Computed values

| Formula | Theory | Remark | Electron barrier height [eV] | Hole barrier height [eV] |
|---|---|---|---|---|
| titanium trialuminide (001) (I4/mmm)/strontium oxide (100) (Fm3̄m) interface, fit 2 | r2SCAN+rVV10 with HSE06 band edges | this method failed a lab check: a barrier's change between two metals on one substrate | 0.346 | 4.43 |